At the DFT-PBEsol level, TiRh (R-3m) shows an electronic density of states near the Fermi level (within about 0.2 eV) of 0.979 states/eV per atom, a ⟨vF⟩ of 4.299 10⁵ m/s and a relative total energy (P-6m2 phase taken as zero) of -23.13 meV/atom.